Computed values

[r2SCAN] La on Ti's site in a stack of monoclinic HfO2(010) between TiN(001) electrodes, 1.0 Å from the electrode's outer plane at interface 1, at a site bonded to 5 N + 1 O, 9.4×10¹³ per cm² (remark: one site in one model; includes a wider rearrangement of the stack; not checked against measurements): formation energy E_form at the metal electrode's Fermi level (chemical potentials from dhcp La and hcp Ti) = 0.74 eV